harmonic transition-state theory on r²SCAN+rVV10//rev-vdW-DF2 run on detachment of OH from surface-bound Mo(OH), with both OH and Mo staying adsorbed, on Mo(110) (remark: the same calculation in rev-vdW-DF2 missed its lab check on barriers) finished: log10 of the forward rate constant in s⁻¹ at 200 °C = 10.1, log10 of the forward rate constant in s⁻¹ at 300 °C = 10.5, log10 of the forward rate constant in s⁻¹ at 400 °C = 10.9, log10 of the reverse reaction rate per site in s⁻¹ at unit coverages and 300 °C = 6.8
r²SCAN ΔSCF run on amorphous In-Ga-Zn-O (In:Ga:Zn = 3:1:2), In atom (with a share of the trapped electrons; neighbours O at 2.11, 2.18 and 2.29 Å; nearest metal Zn at 2.67 Å; 4.36 Å from the defect) at interstitial H (charge -1; as a hydroxyl; nearest metals Ga at 2.3 Å, In at 2.7 Å, In at 2.7 Å, Zn at 3.1 Å and In at 3.2 Å) (remark: not checked against measurements; a learned potential made the glass; metals trap two of the electrons, and in HSE06 such forms are almost never as stable as charge +1; includes a lasting rearrangement of the glass; without the cell's charged background, about 0.2 eV higher per unit of positive charge) finished: In 3d core-level shift (CLS) from the mean In binding energy in the pristine film = -0.30 eV